formula, space group, system, functional, remark, increase in thermal resistivity at room temperature [m K/kW]
beta-Si3N4, P63/m, "interstitial H, charge +1, no free-carrier scattering, 1e20 defects/cm³, averaged over directions", HSE06 (partly with r2SCAN force constants) + T-matrix and Boltzmann transport, the same calculation in r2SCAN missed its lab check on dopants that give free carriers; the defect's scattering is probably a little low; this method makes the pure crystal's conductivity far too high, 0.78